DFT results

When cyclo-[C(CH2CH3)(Si)CHCHCHCH] on Si-terminated NiSi2(111) is calculated with RPBE//rev-vdW-DF2 (remark: the same calculation in rev-vdW-DF2 missed its lab check), the ΔEf (vs. CH4(g), SiH4(g), H2(g)) is 8.60 eV. We ran r2SCAN+rVV10 on anatase TiO2 with 1 Y for Ti and 1 Cl for O in 16 formula units (lowest arrangement found, stress-free, space group Pm, the ideal anatase cell's axes a ≤ b) (remark: not checked against measurements; the cell is polar, so this may be a frozen ferroelectric's response; includes local shifts around the defects) and found that its ionic polarisation (point-charge model, formal valences) is 3.8 μC/cm2. We ran DFT-LDA on rutile-structured TiO2 with Be-for-Ti and F-for-O substitutions (1 and 2, respectively, per 8-f.u. supercell) (lowest arrangement found, stress-free, space group Cm, the ideal rutile cell's axes a ≤ b) (remark: not checked against measurements; undoped rutile TiO2 comes out much too soft; includes local shifts around the defects) and found that its mean Ti polar displacement along the a axis is 0.031 Å, its average polar displacement of Ti along b is 0.001 Å and its avg. Ti polar shift ∥ c is 0.000 Å. When the reaction AsH* → As* + H* (decomposition of an adsorbed fragment; the group's H moves to a surface Si atom that is two bonds from its site) bridging the two atoms of one dimer (Si and Si) on otherwise clean silicon (001)-(2×1) surface (2.36 nm² cell) is calculated with transition-state theory on HSE06-D3(BJ)//r2SCAN+rVV10 (remark: r2SCAN+rVV10 missed its lab check on barriers; a spin crossing wasn't calculated; the path was followed in a higher electronic state), the log10(k/s⁻¹) at 400 °C is 6.1, the log10(k/s⁻¹) at 600 °C is 7.7, the log10(k/s⁻¹) at 800 °C is 8.6 and the log10(k/s⁻¹) at 1000 °C is 9.3. When a Si atom (bonded to 1 F at 1.58 Å and 3 O at 1.61 Å; bonded to the added F; 5.7 Å into the amorphous SiO2 from the interface) at a Si dangling bond (backed by three O) with added F (charge 0; 5.6 Å into the amorphous SiO2 from the interface) in a stack of SiO2/Si(001) structure after nitridation is calculated with r2SCAN ΔSCF on HSE06 geometries (remark: atoms' shifts narrowly missed their lab check; one small model of the interface; the frozen core made Si's shifts 12% too large in test molecules), the Si 2p CLS vs. the same atom with the defect absent is 1.02 eV. We ran a mean-field microkinetic model on rev-vdW-DF2 (worse than guessing on published processes) on thermal ALD of Ir on Ir(211) from Ir(MeCp)(chd), then CH3OH (doses: 10 Pa for 2 s then 100 Pa for 10 s, with 5 s purges, chd: 1,3-cyclohexadiene) (remark: this model missed its lab check; every site acts as a step edge in the model; the precursor already loosens a ligand as it lands; the model has no sink for the precursor's carbon, so any that stays limits growth; no growth of Ir, with solid C favoured; that may be false, as this functional puts deposition too far uphill; may be a numerical spike; a gap in growth may be false, as a full layer can jam in the model) and found that its net Ir loading per cycle at T = 100 °C is 0.0059 atoms/nm². When the reaction O-H* + MoCl5 → O-MoCl4* + HCl on amorphous HfO2 with 6.7 OH per nm² (1.19 nm² cell) is calculated with r2SCAN+rVV10 (remark: one patch of a glass that a learned potential made; other bonds change too), the Mo-O distance of the bond formed in the reaction, in the product geometry is 1.71 Å. When an O atom (bonded to 3 In; 3.48 Å from the defect) at an O vacancy holding one H (charge +1; as H on metal; the missing O was bonded to 2 In and 1 Ga; nearest metals Ga at 1.8 Å, In at 2.6 Å, In at 2.6 Å, Ga at 2.9 Å and In at 3.6 Å) in indium gallium oxide (amorphous, 3 In per 1 Ga) is calculated with HSE06 on r2SCAN geometries (remark: such values missed their lab check; a learned potential made the glass), the oxygen-17 quadrupolar coupling C_Q is 5.75 MHz. When the abstraction Nb(CH3O)5(g) + H(g) → Nb(CH3O)4(HCHO)(g) + H2(g) is calculated with transition-state theory with Eckart tunneling on PW6B95-D3(BJ)//ωB97X-D3(BJ) (remark: not checked against measurements), the log10 k_HPL at 100 °C (k in cm³/molecule/s) is -12.7, the log10 k_HPL at 200 °C (k in cm³/molecule/s) is -12.4, the log10 k_HPL at 300 °C (k in cm³/molecule/s) is -12.1 and the log10 k_HPL at 400 °C (k in cm³/molecule/s) is -11.9. When non-crystalline SiO2 of normal mass density from a bond-switching simulation (over 5 cells of 108 atoms) is calculated with r2SCAN+rVV10 (remark: the glass is a bond-switching model), the density is 2.24 g/cm³. We ran r2SCAN+rVV10 on a freestanding ZrO2 membrane with (111) faces and 8 cation layers, derived from the polar oIII polymorph (Pca2_1) (polar axis c, in-plane lattice relaxed, with areas as cut, bare) (remark: not checked against measurements) and found that its mean Bader charge of the cations in cation layer 1 from the face the polarization points toward is 2.64 e, its mean Bader charge of the cations in cation layer 2 from the face the polarization points toward is 2.68 e, its mean Bader charge of the cations in cation layer 3 from the face the polarization points toward is 2.68 e, its mean Bader charge of the cations in cation layer 4 from the face the polarization points toward is 2.68 e, its mean Bader charge of the cations in cation layer 5 from the face the polarization points toward is 2.68 e and its mean Bader charge of the cations in cation layer 6 from the face the polarization points toward is 2.68 e. We ran DFT (PBEsol) on Zn migration by the vacancy mechanism in alpha-Al2O3 in R-3c (path: the lowest for long-range travel along one line, on Al's site, paired with a vacancy of Al, charge -4) (remark: the pair may not be bound; a rival form or path lies close; not checked against measurements) and found that its ΔP_min, lowest principal value of the transition-state elastic dipole tensor less the orientational average of the ground-state one (P > 0 for expansion) is -0.8 eV, its middle principal value of the elastic dipole difference between the transition state and the orientational average of the ground state, positive for expansion is 3.3 eV and its ΔP_max, largest principal elastic dipole of the transition state after subtracting the orientation-averaged ground-state dipole (positive for dilatation of the crystal) is 16.3 eV. When SiCl2 adsorbed on CoSi(100) exposing both Co and Si atoms is calculated with RPBE//rev-vdW-DF2 (remark: the same calculation in rev-vdW-DF2 missed its lab check on binding energies), the Gibbs adsorption energy within the harmonic approximation at 200 °C and 10 Pa is -0.23 eV, the Gibbs adsorption energy within the harmonic approximation at 300 °C and 10 Pa is 0.03 eV and the Gibbs adsorption energy within the harmonic approximation at 400 °C and 10 Pa is 0.29 eV. When the gas-phase reaction IrF4 → IrF3 + F is calculated with ωB97M-V//PBE0-D3(BJ) (remark: not checked against measurements), the ΔrH(298 K) is 372.7 kJ mol⁻¹. We ran optB86b-vdW on a 3-layer stack of WSi2N4 in AbBcBbA BcCaCcB CaAbAaC stacking (sites lettered from the bottom, anions in capitals) (remark: not checked against measurements) and found that its change in average atomic-site electrostatic potential from layer 1 to layer 2 (numbered from the bottom up) is 141.8 mV and its change in average atomic-site electrostatic potential from layer 2 to layer 3 (numbered from the bottom up) is 137.3 mV. When a peroxide O-O bond arising from self-trapping of holes (net charge +2) in amorphous In-Ga-Zn-O with [In]:[Ga]:[Zn] = 1:3:2 (mean over sites at the top of the valence band, Fermi level at the conduction band minimum, against the perfect film) is calculated with HISS (remark: a learned potential made the glass; not checked against measurements, and a related check on crystals missed), the charged-state formation energy (q = +2) is 5.21 eV. We ran HSE06 (partly with r2SCAN force constants) + T-matrix and Boltzmann transport on a Fe atom occupying a B lattice site (Fe_B) in cubic BAs in F-43m, No. 216 (charge +1, no free-carrier scattering, 1e20 defects/cm³) (remark: the same calculation in r2SCAN missed its lab check on dopants that give free carriers; from a small supercell, whose images affect the defect strongly) and found that its phonon thermal conductivity at 300 K with mean free paths limited to 20 nm by boundary scattering is 18.9 W/(m·K), its phonon thermal conductivity at 300 K with mean free paths limited to 100 nm by boundary scattering is 50.5 W/(m·K) and its phonon thermal conductivity at 300 K with mean free paths limited to 1000 nm by boundary scattering is 100 W/(m·K). We ran scalar-relativistic Hartree-Fock on an isolated neutral B–Cs atom pair (lowest electronic state found, relative to the separate atoms) (remark: not checked against measurements) and found that its energy relative to the separated atoms at R = 2 Å is 2.047 eV, its energy relative to the separated atoms at R = 2.2 Å is 0.827 eV and its energy relative to the separated atoms at R = 2.4 Å is 0.118 eV. When an Al atom occupying a Ge lattice site (Al_Ge) in quartz-type GeO2 (in the growth that favours it most, with chemical potentials relative to the elements of -6.76 eV for Al and -3.08 eV for Ge) is calculated with r2SCAN with HSE06 band edges + a polaron self-interaction correction (remark: not checked against measurements), the E_f(q = 0, EF = E_VBM) is 2.18 eV. When the second transition state in the aqueous oxidation of the Si-Si bond of SiF-Si under the dimer of a nine-atom cage cut from Si(100) and capped with H (a cluster model of silicon) by H2O2 (3 further explicit waters, etchant at 1 mol/L, multistep oxidation; at this point: Si-O forms, Si-Si breaks, O-O breaks and 2 H transfers) is calculated with B3LYP-D4/C-PCM, the distance between the central Si and the leaving Si is 2.499 Å and the imaginary frequency (absolute value) is 413 1/cm. We ran LAK with a full core hole on r2SCAN geometries on an O atom (neighbours Zn at 2.04 Å (which has 4 O), In at 2.08 Å (5 O), Zn at 2.09 Å (4 O), In at 2.11 Å (5 O); 2.75 Å from the defect) at an O vacancy (charge 0; the missing O was bonded to 2 In and 1 Zn; nearest metals Zn at 1.7 Å, In at 1.8 Å, In at 2.2 Å, Zn at 2.7 Å and Zn at 3.1 Å) in amorphous InGaZnO4 (remark: such values missed their lab check; a learned potential made the glass) and found that its ΔE_onset (O K-edge XAS, relative to the same atom without the defect) is -0.54 eV and its centre-of-gravity shift of the O K-edge absorption spectrum with respect to the same atom in the defect-free cell is -0.02 eV. When the product complex of the gas-phase protolysis Al(N(CH3)2)3 + HI → Al(N(CH3)2)2I + HN(CH3)2 (singlet) is calculated with r2SCAN-D4//ωB97X-D3(BJ) (remark: not checked against measurements), the relative enthalpy ΔH at 298 K (isolated reactants taken as zero) is -193.1 kJ mol⁻¹. When V_Ga + H near the interface of an amorphous Al2O3 film on amorphous InGaZnO4 (2.2 Å into the amorphous InGaZnO4 from interface 1) is calculated with TASK (remark: one site in one model; a metastable level in HSE06; the passivant doesn't stay bonded at the defect; includes a wider rearrangement of the stack; its depth differs with its charge; the same calculation in HSE06 missed its lab check), the defect level (+2/+1) above EV of a-InGaZnO4 is 1.20 eV. When the aqueous cleavage of the Si-O bond of Si(OH)3-OAs(OH)2 (a cluster model of arsenic-doped oxide) by OH⁻ (3 further explicit waters, etchant at 1 mol/L, associative path) is calculated with ωB97M-V/C-PCM//B3LYP-D4 (remark: this method missed its lab check), the activation free energy at 25 °C (largest rise from the reactants or any earlier minimum) is 42.4 kJ mol⁻¹ and the decadic logarithm of the Eyring–Polanyi rate per bond in s⁻¹ at 25 °C with etchant at 1 mol dm⁻³ is 5.4. We ran hybrid DFT (HSE06) on a Mg interstitial (Mg_i) in monoclinic ordered Ga0.125Al0.875N in Cm, No. 8 (an ordered alloy) (remark: a lower state may be missing; the carriers may be the host's own; a further charge may be stable; this method missed its lab check) and found that its most positive stable charge state is 2 e and its lowest charge state that is stable is 0.00 e. When [Cu(OH)3(H2O)]⁻(aq) (square planar, doublet) is calculated with ωB97M-V/SMD//B3LYP-D4 with no outer waters, the Cu–OH Wiberg bond index (min) is 0.27, the largest Cu–hydroxide Wiberg bond order is 0.30 and the Cu–O(H2O) WBI is 0.12. We ran r2SCAN-D4//ωB97X-D3(BJ) on gas-phase CF3O fragmenting into COF2 and atomic fluorine (parent molecule: trifluoromethoxy radical) (remark: not checked against measurements) and found that its bond dissociation energy (BDE) at 0 K is 1.23 eV. When a Si dangling bond (backed by two N and one O) near the interface of Si4O5N2 on Si(001) (1.9 Å into the amorphous Si4O5N2 from interface 1, total charge 0, reaction: Si• + NH3 → Si-NH2 + H) is calculated with HISS (remark: one path at one site in one model; the bonds that change differ from those named; the released atom ends up bonded, not free; not checked against measurements), the relative energy of the transition state (zero: separated neutral dangling bond and NH3 gas molecule) is 0.50 eV and the energy of the reaction-path end point relative to the neutral dangling bond and NH3 at infinite separation is -1.01 eV. When a single Cu atom inserted into an amorphous SiCN:H network with 21 at.% H (charge +2, mean over cells' lowest sites) is calculated with DFT (r2SCAN) (remark: this method missed its lab check; the glass is a bond-switching model; the guest binds to a flaw of the glass in some cells; an electronic state is unsure), the distance from Cu to its nearest neighbor is 1.73 Å. When Mn at the Σ3 (112)[1-10] symmetric tilt grain boundary (coherent twin) in bcc Mo (substituting for Mo, 8.22 solute atoms per nm²) is calculated with PBEsol + Landauer transport (remark: the same calculation in r2SCAN missed its lab check on pure metals' clean boundaries; the solute changed the boundary's structure; the functionals differ widely on the added resistance; what a magnetic solute adds depends strongly on the functional; may not be converged), the segregation-induced change in GB specific resistance is 0.13 fΩ m², the Sharvin-corrected specific resistance is 0.778 fΩ m², the mean probability of electron backscattering at the interface is 49.2 % and the specific Landauer conductance (per unit area) is 0.6315 ×10¹⁵ S/m². We ran ωB97M-V//PBE0-D3(BJ) on the gas-phase reaction SiH3(OPh) → SiH3 + OPh (remark: not checked against measurements) and found that its bond strength as the dissociation enthalpy at T = 298 K is 390.0 kJ mol⁻¹, its ΔG (298 K, 1 bar) is 341 kJ mol⁻¹, its ΔG (500 K, 1 bar) is 306 kJ mol⁻¹ and its ΔG (700 K, 1 bar) is 272 kJ mol⁻¹. We ran r2SCAN+rVV10//rev-vdW-DF2 on the reaction CHOH* → HCO* + H* on Rh(111) (remark: the same calculation in rev-vdW-DF2 missed its lab check; the slab's lower magnetic state isn't used) and found that its activation barrier relative to the adsorbed reactant is 0.60 eV.